atomic hydrogen adsorbed on the Si-terminated (110) surface of Mo$_3$Si with 8.9 preadsorbed chlorine atoms per nm², slab area 1.35 × 10⁻¹⁴ cm² per cell by rev-vdW-DF2 → shortest H-Mo distance (adsorbate H, surface Mo) 1.89 Å